When LiBa$_{4}$NiW$_{2}$O$_{12}$ (space group C2/m) is calculated with r²SCAN+U (remark: the crystal is unstable), the energy to give off O2 is -1.47 eV per molecule.
We ran r²SCAN+U on the tin tungsten oxide Sn$_{8}$W$_{8}$O$_{33}$ (space group P1) (remark: the crystal is unstable) and found that its energy to give off O2 is 3.90 eV per molecule.
When the rubidium manganese tungsten oxide Rb$_{8}$MnW$_{3}$O$_{16}$ (space group Pm) is calculated with r²SCAN+U (remark: the crystal is unstable), the energy to give off O2 is 0.00 eV per molecule.
We ran r2SCAN on the sodium barium iridium oxide NaBa$_{2}$IrO$_{6}$ (space group Fm$\bar{3}$m) and found that its energy to give off O2 is 2.17 eV per molecule and its mass that the first step gives off as O2 is 2.4 %.
When the bismuth tungsten oxide Bi$_{17}$W$_{3}$O$_{34}$ (space group P1) is calculated with r²SCAN+U (remark: the crystal is unstable), the energy to give off O2 is 4.24 eV per molecule.
We ran r2SCAN on the lanthanum scandium thorium oxide La$_{7}$Sc$_{8}$ThO$_{24}$ (space group Pm) (species: O2) and found that its energy to give off O2 is 12.61 eV per molecule and its mass that the first step gives off as O2 is 1.6 %.
We ran r²SCAN+U on the titanium tantalum oxide Ti$_{22}$Ta$_{2}$O$_{49}$ (space group Pmm2) (remark: the crystal is unstable) and found that its energy to give off O2 is 1.07 eV per molecule.
When WAs$_{2}$O$_{7}$ (space group P2$_{1}$) is calculated with r²SCAN+U (remark: the crystal is unstable), the energy to give off O2 is 2.45 eV per molecule.
When ordered Sr$_{2}$FeW$_{0.2}$Mo$_{0.8}$O$_{6}$ (space group P$\bar{1}$) is calculated with r²SCAN+U (remark: the crystal is unstable), the energy to give off O2 is 6.08 eV per molecule.
When Rb$_{2}$CoTe$_{3}$O$_{12}$ (space group R$\bar{3}$m) is calculated with r²SCAN+U, the energy to give off O2 is 0.91 eV per molecule and the mass that the first step gives off as O2 is 2.0 %.
When the zinc nickel oxide Zn$_{2}$Ni$_{3}$O$_{8}$ (space group C2/m) is calculated with r²SCAN+U (remark: the crystal is unstable), the energy to give off O2 is -1.41 eV per molecule.
When the lanthanum copper nickel oxide LaCu$_{3}$Ni$_{4}$O$_{12}$ (space group Im$\bar{3}$) is calculated with r2SCAN, the energy to give off O2 is 0.64 eV per molecule and the mass that the first step gives off as O2 is 2.5 %.
We ran r2SCAN on Lu3HfV4O12 (space group P21/m) (species: O2) and found that its energy to give off O2 is 8.57 eV per molecule and its mass that the first step gives off as O2 is 1.5 %.